Compound	Case	Method	Remark	Result
amorphous ternary oxide containing indium and zinc in a mole ratio of 1 to 1	Zn atom (bonded to 4 O at 1.88 to 2.10 Å), defect-free, quenched sample 7	HSE06 on r2SCAN geometries	such values missed their lab check; a learned potential made the glass	QCC C_Q for Zn-67 -22.9 MHz
amorphous indium gallium zinc oxide with an atomic ratio of In:Ga:Zn = 3:2:1	Zn atom (bonded to 5 O at 1.96 to 2.47 Å), defect-free, quenched sample 4	HSE06 on r2SCAN geometries	such values missed their lab check; a learned potential made the glass	QCC C_Q for Zn-67 12.7 MHz
amorphous ternary oxide containing indium and zinc in a mole ratio of 2 to 1	Zn atom (bonded to 4 O; 3.89 Å from the defect) at interstitial H (charge -1; as H on metal; nearest metals In at 1.9 Å, In at 1.9 Å, In at 2.5 Å, In at 3.1 Å and In at 3.4 Å)	LAK on r2SCAN geometries	such values missed their lab check; a learned potential made the glass; the structure isn't a minimum in HSE06; usually not the lowest form at this charge; includes a lasting rearrangement of the glass	QCC C_Q for Zn-67 -23.0 MHz
amorphous ternary oxide containing gallium and zinc in a mole ratio of 1 to 1	Zn atom (bonded to 4 O and 1 H; to 4 O without the defect; 2.19 Å from the defect) at interstitial H (charge -1; as H on metal; nearest metals Ga at 1.6 Å, Zn at 2.2 Å, Ga at 2.5 Å, Zn at 2.9 Å and Zn at 3.0 Å)	r2SCAN	such values missed their lab check; a learned potential made the glass; usually not the lowest form at this charge	QCC C_Q for Zn-67 -18.7 MHz; η (EFG) 0.14
amorphous In-Zn oxide (In:Zn = 1:2)	Zn atom (bonded to 4 O; 3.32 Å from the defect) at an O vacancy holding one H (charge -1; as H on metal; the missing O was bonded to 4 Zn; nearest metals Zn at 1.7 Å, Zn at 1.7 Å, Zn at 1.9 Å, Zn at 2.3 Å and Zn at 3.2 Å)	LAK on r2SCAN geometries	such values missed their lab check; a learned potential made the glass; it may ionize in a larger cell; metals trap two of the electrons, and in HSE06 such forms are almost never as stable as charge +1; the sign means little, as η is near 1	QCC C_Q for Zn-67 -27.2 MHz
amorphous indium gallium zinc oxide with an atomic ratio of In:Ga:Zn = 1:1:2	Zn atom (bonded to 4 O; 3.31 Å from the defect) at interstitial H (charge +1; as a hydroxyl; nearest metals Ga at 2.5 Å, Zn at 2.6 Å, Ga at 2.7 Å, In at 2.7 Å and In at 2.8 Å)	r2SCAN	such values missed their lab check; a learned potential made the glass; includes a lasting rearrangement of the glass; the sign means little, as η is near 1	QCC C_Q for Zn-67 21.0 MHz; η (EFG) 0.96
amorphous In-Ga-Zn oxide (In:Ga:Zn = 3:1:1)	Zn atom (bonded to 4 O at 1.84 to 2.17 Å), defect-free, quenched sample 5	HSE06 on r2SCAN geometries	such values missed their lab check; a learned potential made the glass	QCC C_Q for Zn-67 -33.8 MHz
amorphous indium gallium zinc oxide with an atomic ratio of In:Ga:Zn = 2:3:1	Zn atom (bonded to 5 O; 2.74 Å from the defect) at interstitial H (charge -1; as a hydroxyl; nearest metals Ga at 2.1 Å, Ga at 2.3 Å, In at 2.4 Å, Zn at 2.7 Å and Zn at 3.2 Å)	r2SCAN	such values missed their lab check; a learned potential made the glass; the structure isn't a minimum in HSE06; metals trap two of the electrons, and in HSE06 such forms are almost never as stable as charge +1	QCC C_Q for Zn-67 -26.4 MHz; η (EFG) 0.55
amorphous indium gallium zinc oxide with an atomic ratio of In:Ga:Zn = 1:3:2	Zn atom (bonded to 4 O; 2.97 Å from the defect) at an O vacancy holding one H (charge +1; as H on metal; the missing O was bonded to 1 Ga and 3 Zn; nearest metals Zn at 1.9 Å, Zn at 1.9 Å, Ga at 2.4 Å, Zn at 3.0 Å and Ga at 3.4 Å)	HSE06 on r2SCAN geometries	such values missed their lab check; a learned potential made the glass	QCC C_Q for Zn-67 36.6 MHz
a-InGaZnO4 model prepared by cooling at 3 K/ps	Zn atom (bonded to 4 O; 3.51 Å from the defect) at an O vacancy with one H 2.2 Å away (charge -1; as H on metal; the missing O was bonded to 2 Ga and 1 Zn; the metals nearest to the vacant site are Ga at 1.6 Å, Ga at 1.6 Å, Zn at 2.1 Å, Ga at 3.2 Å and Zn at 3.4 Å)	r2SCAN	such values missed their lab check; a learned potential made the glass; metals trap two of the electrons, and in HSE06 such forms are almost never as stable as charge +1	QCC C_Q for Zn-67 -21.3 MHz; η (EFG) 0.47
amorphous indium gallium zinc oxide with an atomic ratio of In:Ga:Zn = 1:1:4	Zn atom (bonded to 4 O and 1 H; to 4 O without the defect; 1.67 Å from the defect) at interstitial H (charge -1; as H on metal; nearest metals Zn at 1.6 Å, Zn at 1.7 Å, Ga at 3.0 Å, Ga at 3.1 Å and Zn at 3.6 Å)	HSE06 on r2SCAN geometries	such values missed their lab check; a learned potential made the glass; usually not the lowest form at this charge	QCC C_Q for Zn-67 -16.1 MHz
amorphous In-Ga-Zn oxide (In:Ga:Zn = 2:1:2)	Zn atom (bonded to 4 O at 1.91 to 2.02 Å) (the 2nd highest in coupling of 3 such), defect-free, quenched sample 6	r2SCAN	such values missed their lab check; a learned potential made the glass	QCC C_Q for Zn-67 15.6 MHz; η (EFG) 0.26
amorphous In-Ga-Zn oxide (In:Ga:Zn = 1:2:1)	Zn atom (bonded to 4 O; 2.84 Å from the defect) at interstitial H (charge +1; as a hydroxyl; nearest metals Zn at 2.4 Å, Ga at 2.5 Å, In at 2.7 Å, Zn at 2.8 Å and Zn at 2.9 Å)	r2SCAN	such values missed their lab check; a learned potential made the glass	QCC C_Q for Zn-67 -23.2 MHz; η (EFG) 0.14
amorphous In-Ga-Zn oxide (In:Ga:Zn = 4:2:3)	Zn atom (bonded to 4 O; 3.39 Å from the defect) at an O vacancy with one H 3.7 Å away (charge -1; as H on metal; the missing O was bonded to 1 In, 1 Ga and 2 Zn; the metals nearest to the vacant site are Zn at 1.6 Å, In at 2.0 Å, In at 2.2 Å, Zn at 2.3 Å and Ga at 3.0 Å)	r2SCAN	such values missed their lab check; a learned potential made the glass; it may ionize in a larger cell; metals trap two of the electrons, and in HSE06 such forms are almost never as stable as charge +1; the sign means little, as η is near 1	QCC C_Q for Zn-67 -15.0 MHz; η (EFG) 0.99
amorphous ternary oxide containing gallium and zinc in a mole ratio of 1 to 2	Zn atom (bonded to 4 O at 1.95 to 2.00 Å), defect-free, quenched sample 6	r2SCAN	such values missed their lab check; a learned potential made the glass; the sign means little, as η is near 1	QCC C_Q for Zn-67 -17.2 MHz; η (EFG) 0.92
amorphous indium gallium zinc oxide with an atomic ratio of In:Ga:Zn = 2:1:3	Zn atom (bonded to 4 O at 1.95 to 2.02 Å), defect-free, quenched sample 4	HSE06 on r2SCAN geometries	such values missed their lab check; a learned potential made the glass	QCC C_Q for Zn-67 14.0 MHz